Simulation summary

Task: estimate the DFT-r2SCAN result for Cs2NpBr6 (space group Fm-3m).
Answer: total magnetic moment per atom 0.3 μ_B/atom

Q: What does HISS give for Cs2Ca2H2Cl3F (space group Fmmm)?
A: The computed band gap is 5.1 eV.

Q: What does optPBE-vdW give for Ge at the In position (GeIn) in hexagonal Pb3InZr5 (space group P63/mcm) (1 out of 4) (remark: doubtful: it includes the strain energy of another functional's geometry)?
A: The substitutional energy is -1.4 eV.

Task: estimate the DFT-r2SCAN result for hexagonal Ga5Sr(11-20) surface (space group P6/mmm) (t_film = 9.1 Å).
Answer: surface energy σ 0.6 J/m2

Task: estimate the DFT-r2SCAN result for Au substituting for Pd in L12 PdCu3 (space group Pm-3m) (1 in 8).
Answer: N(E) within ~0.4 eV of EF 0.308 states/eV per atom

Task: estimate the DFT-r2SCAN result for In3TaO4 (space group Imm2).
Answer: cell parameter a 6.344 Å, b lattice parameter 7.749 Å, unit cell dimension c 5.971 Å, density 6.669 g/cm³, average nearest-neighbor distance ⟨dNN⟩ 2.044 Å and average distance from Ta to its 4 nearest neighbors 1.889 Å

Task: estimate the DFT-r2SCAN result for monoclinic MoW4Nb (space group C2/m).
Answer: cell parameter a 9.524 Å, b lattice parameter 4.515 Å and unit cell dimension c 5.496 Å

Task: estimate the SG4 result for Sb at the Cd position (SbCd) in monoclinic CdNa6Ge2 (space group C2/m) (1 out of 4).
Answer: N(E) within ~0.4 eV of EF 0.297 states/eV per atom

Q: What does DFT-HSE06 give for Se at the Br position (SeBr) (next to 1 Ca and 2 Pb) in a sheet of PbCa2Br6 (1 out of 18)?
A: The E_vac − E_VBM is 7.1 eV.

Q: What does DFT-HSE06 give for rhombohedral SnPd2Ti2(0001) surface (space group R-3m) (t_film = 14.2 Å)?
A: The work function φ is 3.6 eV.

Q: What does DFT (LDA) give for Sn at the Mg position (SnMg) (site 3 of 3) in monoclinic AlAg6Mg5 (space group C2/m) (1 out of 10)?
A: The N(E) within ~0.4 eV of EF is 0.253 states/eV per atom.

Q: What does DFT (LDA) give for the (010) surface of Ag2GeSbS4 (space group Pmn21) (12.0 Å film) (remark: doubtful)?
A: The work function φ is 5.1 eV.

Task: estimate the DFT-HSE06 result for Bi at the Pt position (BiPt) in α-diplatinum silicide (1 out of 32).
Answer: substitutional energy 4.6 eV

Q: What does rVV10 give for a sheet of CrGa2S4 (space group P-3m1) (1 layer)?
A: The cleavage energy Ecl is 0.4 J/m2.

Q: What does SevenNet-l3i5 (machine-learned potential) give for triclinic Ni8Pd2CoMn (space group P-1)?
A: The aggregate shear-wave velocity VS is 2.547 km/s and the ΘD (elastic) is 374.4 K.

Task: estimate the PET-OMat-S (machine-learned potential) result for a neutral vacant Al site (VAl) (site 1 of 3) in triclinic Al5Ti2 (space group P-1) (aluminum-rich, 28 atoms/cell).
Answer: formation energy 1.4 eV